Calculated properties

Within r2SCAN, Zr2Si [I4/mcm, no. 140] (+1.5% uniaxial deformation along [001]) is found to have an average transverse strain of -0.362 %.
ilmenite-type ZnSnO3 (+1% uniaxial deformation along [0001]) was studied in r2SCAN, where its average transverse strain equals -0.225 %.
Mo5Ni4 [I4/mmm, no. 139] (+2% uniaxial deformation along [110]) was studied in r2SCAN, where its average transverse strain equals -0.793 %.
A-type Y2O3 (-1% uniaxial deformation along [11-20]) was studied in HSE06, where its average transverse strain equals 0.472 %.
Rh2Pd3 [R-3m, no. 166] (+0.8% uniaxial deformation along [1-100]) was studied in r2SCAN, where its average transverse strain equals -0.260 %.
Within r2SCAN+D3(BJ), gray As (+4.5% uniaxial deformation along [11-20]) is found to have an average transverse strain of -1.750 %.
Ta3WTi2C6 [P-3m1, no. 164] (+0.5% uniaxial deformation along [11-20]) was studied in r2SCAN, where its average transverse strain equals -0.117 %.
Within r2SCAN, Ti4AgAl5 [P4/mmm, no. 123] (+2.4% uniaxial deformation along [001]) is found to have an average transverse strain of -0.775 %.